monoclinic Cd$_{4}$CuGaO$_{6}$ [P2/m]
functional: WC
DOS within ~0.4 eV of E$_{F}$: 0.139 states/eV per atom

ZrTiSi4 [C2/m], -1.6% biaxial strain in the (100) plane
functional: vdW-DF-cx
DOS within ~0.4 eV of E$_{F}$: 0.255 states/eV per atom